Calculated properties

compound  symmetry  theory  remark  enthalpy of mixing ΔH_mix from the Cm end members Sr₂Ge₄Sb₃As and Sr₂Pb₄Sb₃As [meV per atom]
monoclinic Sr₂Pb₃GeSb₃As  Cm, #8  hybrid DFT (HSE06)  doubtful: it includes the strain energy of another functional's geometry  0.843
Sr2Pb2Ge2Sb3As  Cm  hybrid DFT (HSE06)  doubtful: it includes the strain energy of another functional's geometry  22.04